the reaction MoO2(acac)2* → MoO2(CH3C(O)CC(CH3)O)(acac)* + H* on Mo(110) precovered with 5.7 CH3 per nm² (1.75 nm² cell, acac: acetylacetonate) was studied in rev-vdW-DF2, where its C-H separation at the saddle point for the dissociating bond equals 1.56 angstrom, its imaginary frequency of the transition state (magnitude, rigid slab) equals 1116 cm-1, its net Bader charge of the adsorbate at the transition state equals -2.96 e and its change in forward activation energy on including zero-point energy equals -0.16 eV.

Within HSE06, a P–Mg defect pair (P_N–Mg_Ga) in wurtzite GaN (ground-state structure at each charge state q) (remark: not checked against measurements) is found to have a ΔE^f (q = 0, hydrostatic, ΔV/V0 = -1.5%) of 305 meV, a ΔE^f (q = 0, hydrostatic, ΔV/V0 = +1.5%) of -300 meV, a formation energy at -2% (001) biaxial strain relative to the unstrained crystal, q = 0 of 861 meV, a formation energy at +2% (001) biaxial strain relative to the unstrained crystal, q = 0 of -831 meV, a ΔE^f (q = 0, σ ∥ [100], ε = -1%) of 142 meV and a ΔE^f (q = 0, σ ∥ [100], ε = +1%) of -145 meV.

an O vacancy with added NH near the interface of SiO2 on the polar faces of 4H-SiC (0.7 Å into the amorphous SiO2 from interface 2, the C face, (000-1), of 4H-SiC against SiO2) was studied in HSE06 (remark: one site in one model; shallow levels aren't counted), where its most stable defect charge state at the valence-band edge of 4H-SiC equals 1 e and its thermodynamically stable charge state with the Fermi level at the 4H-SiC CBM equals 0.00 e.

HfH(NH2)CpCl2 adsorbed on Hf/N-terminated HfN(100) was studied in RPBE//rev-vdW-DF2 (remark: the same calculation in rev-vdW-DF2 missed its lab check), where its E_f [Hf(s)/CH4(g)/HCl(g)/NH3(g)/H2(g) references] equals -0.33 eV.

Within CCSD(T)//ωB97X-D3(BJ), the gas-phase dissociation SbMe2Ph → SbMePh + CH3 (remark: not checked against measurements) is found to have a BDE(0 K) of 2.46 eV.

Within r²SCAN, an O atom (bonded to 2 In and 1 Ga; 3.05 Å from the defect) at an O vacancy (charge 0; the missing O was bonded to 2 In, 1 Ga and 1 Zn; nearest metals In at 1.8 Å, Zn at 1.9 Å, In at 2.3 Å, Zn at 3.2 Å and Ga at 3.2 Å) in amorphous oxide with a metal composition of In:Ga:Zn = 1:3:2 (remark: such values missed their lab check; a learned potential made the glass; includes a lasting rearrangement of the glass) is found to have a ¹⁷O NMR quadrupolar coupling parameter C_Q of 5.53 MHz and a ηQ of 0.74.

Within transition-state theory on ωB97M-V//r2SCAN+rVV10, the reaction O-SbI2* + H2O → O-SbI(OH)* + HI (co-reactant's ligand exchange; following O-H* + SbI3 → O-SbI2* + HI; the grafted Sb is bonded to one O of the surface) on hydroxylated α-cristobalite SiO2(101) with 4.9 single silanols per nm² (surface supercell of 1.63 nm²) (remark: r2SCAN+rVV10 missed its lab check on barriers; a lower path may exist; the products lie above the transition state) is found to have a log10(rate/s⁻¹) per free site from the gas at 1 Torr, 100 °C of -5.6, a log10(rate/s⁻¹) per free site from the gas at 1 Torr, 200 °C of -4.2, a log10(rate/s⁻¹) per free site from the gas at 1 Torr, 300 °C of -3.3, a log10(rate/s⁻¹) per free site from the gas at 1 Torr, 400 °C of -2.6, a log10 of the rate constant in s⁻¹ from the adsorbed state at 100 °C of -3.0 and a log10 of the rate constant in s⁻¹ from the adsorbed state at 200 °C of 0.1.

Within LAK on r2SCAN geometries, an O atom (bonded to 2 In, 1 Ga and 1 Zn; 3.78 Å from the defect) at an O vacancy holding one H (charge +1; as H on metal; the missing O was bonded to 2 Ga; nearest metals Ga at 1.8 Å, Ga at 2.4 Å, Zn at 2.7 Å, Ga at 2.9 Å and Zn at 3.0 Å) in amorphous oxide with a metal composition of In:Ga:Zn = 1:4:1 (remark: such values missed their lab check; a learned potential made the glass) is found to have a ¹⁷O NMR quadrupolar coupling parameter C_Q of -2.47 MHz.

Within DD-PBE0 on HSE06 geometries, W on Ge's site in rutile GeO2 in P42/mnm (charge +1, spin 1/2, about D2h symmetry, nucleus: Ge with 6 O at 1.85 to 1.92 Å, 2.95 Å from the atom with the most spin, mean of 2 alike) (remark: the isotropic part lacks core polarization) is found to have an isotropic component of the germanium-73 hyperfine tensor of -63.2 MHz and a uniaxial part (A∥ − A_iso)/2 of the Ge-73 hyperfine tensor of -0.96 MHz.

the reaction CCHCHCCHC* → CHCCHCHC* + C* on Mo/Si-terminated tetragonal MoSi2(110) was studied in harmonic transition-state theory on RPBE//rev-vdW-DF2, where its log10(kf/s⁻¹) at 200 °C equals -6.0, its log10(kf/s⁻¹) at 300 °C equals -2.5, its log10(kf/s⁻¹) at 400 °C equals -0.1 and its base-10 logarithm of the per-site reverse rate constant in s⁻¹ at 300 °C and unit coverages equals 0.1.

Within r2SCAN on HSE06 geometries, a vacancy–Al defect pair (V_N–Al_B) in h-BN in No. 194 (at the measured lattice, charge 0, spin 1/2, about C2 symmetry, nucleus: N with 3 B at 1.45 Å, 3.13 Å from the atom with the most spin, mean of 2 alike) is found to have an e²Qq/h (¹⁴N) of -0.02 MHz and an atomic spin population (Voronoi partitioning) of 0.011 electrons.

Within PBEsol on HSE06 geometries, a Ge–C defect pair (Ge_Zr–C_O) in m-ZrO2 (q = +1, S = 1/2, 4-fold coordinated O site with a mean Zr–O distance of 2.21 Å, approximate C1 symmetry) (remark: this charge is never the stable one) is found to have a spin population summed over all C atoms of 0.66 electrons, a spin population summed over all Ge atoms of 0.01 electrons, a spin population summed over all O atoms of 0.25 electrons and a spin population summed over all Zr atoms of 0.07 electrons.

Within r2SCAN-D4 on a saddle from the learned potential OrbMol-v2, the protonolysis reaction IrH(CO)4(g) + HI(g) → IrI(CO)4(g) + H2(g) (remark: not checked against measurements; DFT didn't confirm this saddle) is found to have a relative electronic energy ΔE of the singlet TS (separated reactants as zero) of 127.5 kJ/mol.

Within ωB97X-D3(BJ), the reactant complex of the gas-phase silylation ScBr3 + SiHCl3 → Sc(SiCl3)Br2 + HBr (singlet) is found to have a ΔS with respect to the free reactants at 298 K and 1 bar of -156.3 J/(mol K), a length of the additional Sc-Cl bond between the two reactants of 2.59 angstrom, a Sc–Cl Mayer BO (additional inter-reactant bond) of 0.39 and a sum of Hirshfeld charges on the atoms of the first reactant of -0.29 e.

gaseous CF3CHFCF3 (name: 1,1,1,2,3,3,3-heptafluoropropane) was studied in G0W0@ωB97X-D3(BJ)//ωB97X-D3(BJ) (remark: not checked against measurements), where its ionisation energy of occupied level 16, counted from the highest, degenerate levels grouped equals 39.1 eV.

Within DD-RSH-CAM, Ce incorporated on the Sc sublattice in bixbyite Sc2O3 (lattice site of multiplicity 8 and Wyckoff letter a, bonded to 6 O, bond lengths averaging 2.12 Å) (remark: not checked against measurements) is found to have a ZPL energy for hole capture by the 0 charge state of 4.24 eV, a relaxation energy for hole capture in charge state 0 of 1.33 eV, an average phonon energy for hole capture in charge state 0 of 73 meV, a lower bound on the HR factor for hole capture at charge 0 of 18.2, a classical barrier height Eb for nonradiative h⁺ capture at q = 0 of 1.60 eV and an emission maximum assuming radiative hole capture by a center of charge 0 of 2.91 eV.

CH2 adsorbed on the Ru(0001) surface precovered with 9.8 × 10^14 CO/cm² (A = 1.02 nm²) was studied in rev-vdW-DF2, where its shortest C–Ru bond length between adsorbate and surface equals 2.04 angstrom, its shortest H–Ru bond length between adsorbate and surface equals 1.90 angstrom and its max. C-H bond length (adsorbate) equals 1.19 angstrom.

An O atom (neighbours In at 2.04 Å (which has 5 O), In at 2.10 Å (5 O), In at 2.20 Å (5 O); 2.56 Å from the defect) at an O vacancy holding one H (charge +1; as H on metal; the missing O was bonded to 3 In and 1 Zn; nearest metals In at 2.3 Å, In at 2.4 Å, In at 2.4 Å, Zn at 2.7 Å and In at 2.9 Å) in a-In-Zn-O (cation ratio In:Zn = 2:1) was studied in HSE06 on r2SCAN geometries (remark: such values missed their lab check; a learned potential made the glass; the structure isn't a minimum in HSE06; includes a lasting rearrangement of the glass), where its ¹⁷O NMR quadrupolar coupling parameter C_Q equals 4.24 MHz and its ηQ equals 0.35.

cation-codoped polar orthorhombic Hf0.5Zr0.5O2 containing Ca (3.12% of cation sites) and Ta (6.25% of cation sites) (no applied stress, one SQS realization with cell contents Zr15Hf14Ta2CaO64) was studied in r2SCAN+rVV10, where its effective coordination number of calcium equals 6.8, its mean interatomic distance from Ca to its bonded neighbors equals 2.297 angstrom, its effective coordination number of oxygen equals 3.4 and its mean interatomic distance from O to its bonded neighbors equals 2.131 angstrom.

HfS2 (P-3m1) with P on 5.56% of the S sites (1.7×10²¹ cm⁻³) (bulk layered structure, periodically repeated neutral impurities, r2SCAN+rVV10 lattice of the pure host, spin-orbit coupling not included) was studied in TASK on r2SCAN+rVV10 geometries (remark: not checked against measurements), where its Fermi level position below the VBM in a rigid-band model of the undoped host with the same number of holes equals 0.255 eV and its density of states at EF with the host bands unperturbed and EF shifted to give the same hole concentration equals 1e+22 per eV per cm³.

Within HSE06//r2SCAN+rVV10, the removal of one surface atom as H2O(g) on aminated monoclinic HfO2(001), with 3.8 bridging NH2 and 3.8 bridging OH per nm², after adsorbing 7.6 HF per nm² (1.05 nm² cell) (remark: not checked against measurements; a rebuilt layer, which a real surface needn't reach; an upper bound; the starting surface has a lower form) is found to have a removal energy at the easiest site found, with any ligands taken from the surface of 1.72 eV.

A Li–Fe defect pair (Li_Ga–Fe_Ga) in monoclinic Ga2O3 (ground-state structure at each charge state q) was studied in DD-r2SCAN (remark: its two charges lie on unlike sites or axes; not checked against measurements), where its E(0/-1) - E_VBM equals 2.10 eV, its shift per unit pressure of the (0/-1) defect level measured from the valence band edge, ET − EV equals 4 meV/GPa and its linear pressure coefficient of E_CBM − ε(0/-1) equals 41 meV/GPa.

Within HSE06 ΔSCF on r2SCAN+rVV10 geometries, a surface Ge atom (bonded to H, Si and Ge, and to C of the adsorbate; 1.4 Å below the adsorbate-free surface's top heavy atom) beside reacted hexafluoroacetylacetone (enol) (inserted into a surface Ge-Si bond) on (100) surface of Si0.5Ge0.5 with each dimer capped by OH at silicon and H at germanium, the groups alternating sides along the row (coverage 0.82 × 10¹⁴ cm⁻²) (remark: its lab check passed, but had no case like this; one random arrangement of the alloy; a 3p hole stands in for the 3d one; other products may be lower) is found to have a Ge 3d5/2 BE (vs. E_vac of the adsorbate-free surface, one-point calibration to experiment) of 34.13 eV and a XPS chemical shift of Ge 3d5/2 from the substrate component of 0.70 eV.

Within r2SCAN+rVV10, a 5-layer stack of InSe in AbbA CaaC AbbA BccB CaaC stacking (stacking written from the bottom layer up, anion sites capitalized) (remark: not checked against measurements) is found to have a conduction band edge at Γ with respect to the vacuum level above the slab of -4.574 eV, a contribution of layer 1 from the bottom to the conduction band minimum of 13 %, a contribution of layer 2 from the bottom to the conduction band minimum of 21 %, a contribution of layer 3 from the bottom to the conduction band minimum of 26 %, a contribution of layer 4 from the bottom to the conduction band minimum of 24 % and a contribution of layer 5 from the bottom to the conduction band minimum of 15 %.